Computed values

Within r2SCAN meta-GGA, interstitial F in wurtzite ZnO (space group P63mc) (charge -1) is found to have a distance from F to O (the 4th to 6th nearest O) of 2.51 Å and a stretching force constant between F and O (the 4th to 6th nearest O) of 3.8 eV/Å².